{"compound": "interstitial oxygen (O) at the metastable coincident interface between N-terminated WC-type TaN(0001) and Al-terminated θ-CuAl₂(001)", "system": "most stable interstitial site that displaces no host atom, one solute atom per 1.08 nm², matched at 3:15 surface cells, rotated by 15°, TaN strained by 0.1% and -3.7%", "method": "DFT (r2SCAN)", "remark": "not checked against measurements; an idealized interface, with no sites tried inside the TaN; the clean interface may be only metastable; a lower structure may exist", "ΔE_seg (bulk interstitial reference in CuAl₂, negative = segregation favored) [eV]": -0.69}